LuB<sub>6</sub> (#221) by DFT (PBEsol) -> calculated density 5.958 g cm⁻³, mean NN distance 1.805 Å, lattice parameter a 4.058 Å, ⟨d⟩ from the Lu site to its 24 NNs 2.980 Å [observed: density = 5.74 g/cm³ (X-ray), a = 4.11 Å (cubic, CsCl type)]
LaScO<sub>3</sub> (#12) by DFT (PBE) -> calculated density 5.356 g cm⁻³, mean NN distance 2.168 Å, lattice parameter a 13.25 Å, unit cell dimension b 3.801 Å, cell length c 6.317 Å, lattice parameter β (conventional cell) 115.4 degrees [observed: LaScO3 (perovskite, Pnma): density = 5.786 g/cm³ (from unit-cell volume)]
PtPdSi2 (P4/mmm) by DFT (PBE) -> calculated density 10.23 g cm⁻³, mean NN distance 2.657 Å, lattice parameter a 3.092 Å, cell length c 6.071 Å, ⟨d⟩ from the Si site to its 12 NNs 2.796 Å
Ti<sub>5</sub>Si<sub>3</sub> (#193) by DFT (PBE) -> calculated density 4.341 g cm⁻³, mean NN distance 2.566 Å, lattice parameter a 7.465 Å, cell length c 5.130 Å, mean first-shell distance ⟨R⟩ for the Ti site 2.900 Å [observed: density = 4.32 g/cm³ (pycnometry), a = 7.465 Å (hexagonal)]
Zn<sub>3</sub>STe<sub>2</sub> (#164) by DFT (PBE) -> calculated density 6.225 g cm⁻³, mean NN distance 2.736 Å, lattice parameter a 3.892 Å, cell length c 9.829 Å, ⟨d⟩ from the Zn site to its 6 NNs 2.785 Å
LuIn2GaO6 (R3) by DFT (LDA) -> calculated density 8.086 g cm⁻³, mean NN distance 2.036 Å, lattice parameter a 5.363 Å, cell length c 14.11 Å, ⟨d⟩ from the Lu site to its 6 NNs 2.184 Å
Mn<sub>2</sub>MgF<sub>6</sub> (#164) by DFT (PBE) (remark: not the ground state) -> calculated density 3.999 g cm⁻³, mean NN distance 2.192 Å, lattice parameter a 3.660 Å, cell length c 8.882 Å, ⟨d⟩ from the Mn site to its 8 NNs 2.257 Å
GaAlPBi (#6) by DFT (PBE) -> calculated density 5.247 g cm⁻³, mean NN distance 2.489 Å